compound & case & theory & remark & result \\
\hline
TaC(001)/m-HfO2(001)/TaC(001) stack & model's only Hf atom bonded to four O and one C in the monoclinic HfO2(001) in a stack & PBEsol on r2SCAN geometries & atoms' shifts narrowly missed their lab check; one small model of the interface; the shift's zero is unsure by a few tenths of an eV; the frozen core made Hf's shifts 21% too large in test molecules & initial-state Hf 4f binding-energy shift (relative to the mean line 3 to 5.5 Å from the metal in the monoclinic HfO2(001)) 0.06 eV \\
Ti3AlC(001)/m-HfO2(001)/Ti3AlC(001) stack & model's only Hf atom bonded to four O and one Al in the monoclinic HfO2(001) in a stack & PBEsol on r2SCAN geometries & atoms' shifts narrowly missed their lab check; one small model of the interface; the stack's own moments are left out; the shift's zero is unsure by a few tenths of an eV; the frozen core made Hf's shifts 21% too large in test molecules & initial-state Hf 4f binding-energy shift (relative to the mean line 3 to 5.5 Å from the metal in the monoclinic HfO2(001)) -0.25 eV \\
orthorhombic Hf0.5Zr0.5O2 between TiN(111) electrodes & model's only Hf atom bonded to five O and one Ti in the orthorhombic Hf0.5Zr0.5O2 in a stack & PBEsol on r2SCAN geometries & atoms' shifts narrowly missed their lab check; one small model of the interface; the stack's own moments are left out; the shift's zero is unsure by a few tenths of an eV; the frozen core made Hf's shifts 21% too large in test molecules & initial-state Hf 4f binding-energy shift (relative to the mean line 3 to 5.5 Å from the metal in the orthorhombic Hf0.5Zr0.5O2) -0.18 eV \\
(0001) GaN capped with HfO2 & model's only Hf atom bonded to three N and three O in the amorphous HfO2 in a stack & PBEsol on HSE06 geometries & atoms' shifts narrowly missed their lab check; one small model of the interface; the frozen core made Hf's shifts 21% too large in test molecules & initial-state Hf 4f BE shift vs. the mean BE inside a-HfO2 -0.11 eV \\
amorphous HfO2 between Pt(111) electrodes & model's only Hf atom bonded to five O and one Pt in the amorphous HfO2 in a stack & PBEsol on r2SCAN geometries & atoms' shifts narrowly missed their lab check; one small model of the interface; the stack has a lower, rebuilt form; the shift's zero is unsure by a few tenths of an eV; the frozen core made Hf's shifts 21% too large in test molecules & initial-state Hf 4f binding-energy shift (relative to the mean line 3 to 5.5 Å from the metal in the amorphous HfO2) 0.34 eV \\